First-principles data

HSE06 predicts that nitrogen vacancy near the Al2SiO5/GaN(0001) interface (3.5 Å into the GaN from interface 2, the N face, (000-1), of GaN against Al2SiO5, at a site bonded to 4 Ga) (remark: one site in one model; one charge is only metastable; this method missed its lab check) has a transition level above valence band of amorphous Al2SiO5 (+1/-1) of 4.21 eV and a transition level below conduction band of amorphous Al2SiO5 (+1/-1) of 1.51 eV.